compound & case & method & remark & result \\
\hline
amorphous InGaZnO$_4$ with 6.9 OH groups/nm² & Cl atom (bonded to Ta, and to In of the surface) of intact adsorbed TaCl5, coverage 0.86 per nm² & r2SCAN ΔSCF on r2SCAN+rVV10 geometries & not checked against measurements; one small patch, and a learned potential made the glass; the surface is metastable, as it has a lower form; at best metastable, as a reacted form is lower; a bond of the surface opens & Cl 2p3/2 core-level shift vs. the mean of the 5 Cl atoms bonded to Ta in gas-phase TaCl$_5$ -2.27 eV; initial-state part of the Cl 2p3/2 BE shift, referenced to Cl bonded to Ta in gaseous TaCl$_5$, mean over 5 such atoms -1.27 eV; final-state component of the Cl 2p3/2 core-level shift (CLS) vs. Cl bonded to Ta in gas-phase TaCl$_5$, mean of 5 such atoms -1.00 eV \\
hydrogen-passivated Ge(100)-2×1 surface with a single H on every dimer atom & Cl atom (in ClFH; bonded to H and F) of reacted ClF3 (split into ClF (on H) and 2 × F (on Ge)), coverage 0.78 per nm² & r2SCAN ΔSCF on r2SCAN+rVV10 geometries & not checked against measurements; other products may be lower; less sure, as electrons probably drifted into a level that the hole pulls down & chlorine 2p3/2 core-electron binding energy shift (ΔCEBE) from Cl bonded to 3 F in gaseous ClF$_3$ -9.00 eV; final-state effect on the Cl 2p3/2 core-electron binding energy shift from Cl bonded to 3 F in gaseous ClF$_3$ -3.48 eV \\
amorphous HfO$_2$ with 6.7 OH groups/nm² & Cl atom (bonded to Si, and to Hf of the surface; one of 2 alike) of intact adsorbed SiMeCl3, coverage 0.84 per nm² & HSE06 ΔSCF on r2SCAN+rVV10 geometries & not checked against measurements; one small patch, and a learned potential made the glass; at best metastable, as a reacted form is lower; a bond of the surface opens & core-level Cl 2p3/2 binding-energy shift (relative to Cl bonded to Si in gaseous SiMeCl3) -2.89 eV \\
silicon (111) surface with one OH bonded to every outermost atom & Cl atom (in Cl3Zr; bonded to Zr; one of 3 alike) of reacted ZrCl4 (split into Cl3Zr (on O) and Cl (with no bond to the surface)), coverage 0.87 per nm² & HSE06 ΔSCF on r2SCAN+rVV10 geometries & not checked against measurements; an idealized termination; other products may be lower & E$_B$(Cl 2p3/2) − E$_B$(Cl 2p3/2, Cl bonded to Zr in ZrCl$_4$ gas) -2.87 eV \\
(101) surface of α-cristobalite SiO$_2$ with a single-silanol density of 4.9 nm⁻² & Cl atom (in Cl3HTa; bonded to Ta; Cl-Ta 2.25 Å) of the adsorbed product of the step O-TaCl4* + SiH4 → O-TaHCl3* + SiH3Cl (earlier: TaCl5 binds at O-H and loses Cl as HCl), coverage 0.61 per nm² & HSE06 ΔSCF on r2SCAN+rVV10 geometries & not checked against measurements; the product may have lower forms & Cl 2p3/2 core-level shift vs. the mean of the 5 Cl atoms bonded to Ta in gas-phase TaCl$_5$ -0.28 eV \\
clean Rh(111) & Cl atom (bonded to P, and to Rh of the surface) of intact adsorbed PCl3, coverage 1.01 per nm² & PBEsol ΔSCF on r2SCAN+rVV10 geometries & not checked against measurements; at best metastable, as a reacted form is lower & Cl 2p3/2 binding energy shift relative to Cl bonded to P in gas-phase PCl$_3$ (work function of the adsorbate-free surface added) -1.98 eV \\
bare monoclinic ZrO2(-111) & Cl atom (in Cl5W; bonded to W, and to Zr of the surface; one of 2 alike) of reacted WCl6 (split into Cl5W (on O and Zr) and Cl (on Zr)), coverage 0.75 per nm² & PBEsol ΔSCF on r2SCAN+rVV10 geometries & not checked against measurements; other products may be lower; less sure, as electrons probably drifted into a level that the hole pulls down & E$_B$(Cl 2p3/2) − E$_B$(Cl 2p3/2, Cl bonded to W in WCl$_6$ gas) -1.28 eV \\
clean Ni(111) & Cl atom (in ClMoO2; bonded to Mo) of the adsorbed product of the step MoO2Cl2 → MoO2Cl* + Cl*, coverage 1.20 per nm² & r2SCAN ΔSCF on r2SCAN+rVV10 geometries & not checked against measurements; the product may have lower forms & Cl 2p3/2 binding energy shift relative to Cl bonded to Mo in gas-phase MoO$_2$Cl$_2$ (work function of the adsorbate-free surface added) -3.14 eV; Cl 2p3/2 BE shift, initial-state part (adsorbate-free surface WF added, reference: Cl bonded to Mo in gas-phase MoO$_2$Cl$_2$) -0.80 eV; electronic relaxation part of the work-function-corrected chlorine 2p3/2 XPS shift vs. Cl attached to Mo in MoO$_2$Cl$_2$ vapour (Φ of the adsorbate-free surface added) -2.34 eV \\